DFT results

Compound & System & Theory & Remark & Result \\
\hline
bare, unpassivated ($\bar{1}$11) surface of the monoclinic polymorph of ZrO$_2$ & surface Zr atom (bonded to 5 O, and to Cl of the adsorbate; 0.8 Å below the adsorbate-free surface's top heavy atom) beside reacted AlCl3 (split into AlCl2 (on O and Zr) and Cl (on Zr)), coverage 0.75 per nm² & HSE06 ΔSCF on r²SCAN+rVV10 geometries & its lab check passed, but had no case like this; other products may be lower; less sure for a transition metal in a compound & Zr 3d5/2 binding energy shift relative to the substrate peak -0.02 eV \\
one hydrogen atom introduced into the amorphous Ta$_{36}$Si$_{14}$N$_{50}$ structure & in one cell, at the most stable site, with nearby atoms Ta 1.85, Ta 1.86, N 2.39 Å away, without zero-point energy & RPBE on rescaled r²SCAN geometries & not checked against measurements; a learned potential made the glass & solution energy per atom at the energetically most favourable site, relative to H$_2$(g) -0.57 eV \\
carbon interstitial (C_i) in the vicinity of the SiO$_2$–4H-SiC(11$\bar{2}$0) interface & 4.7 Å into the amorphous SiO2 from interface 1, bonded to 2 O + 1 Si at charge +2, bonded to 1 O + 2 Si at charge -2 & HSE & one site in one model; the defect moves or rebonds away from this site; this method missed its lab check & C$\bar{1}$3 isotropic hyperfine constant (A$_{iso}$) on the maximum-spin atom, charge state +1 186.9 MHz \\
amorphous 1:3:2 indium-gallium-zinc oxide & In atom (neighbours O at 2.06, 2.09, 2.22, 2.36 and 2.42 Å; nearest metal Zn at 2.93 Å; 2.07 Å from the defect) with the most spin in its sphere at an O vacancy (charge +1; the missing O was bonded to 2 In, 1 Ga and 1 Zn; nearest metals In at 2.1 Å, Zn at 2.2 Å, In at 2.4 Å, Ga at 3.0 Å and Zn at 3.1 Å) & HSE06 on r²SCAN geometries & a learned potential made the glass; this form is never the stable one in HSE06 & N$_s$↑ − N$_s$↓ in the atom's PAW sphere 0.093 electrons; p spin population ρ$_p$ inside the atom's PAW sphere 0.048 electrons; on-site d spin population (PAW sphere) 0.009 electrons \\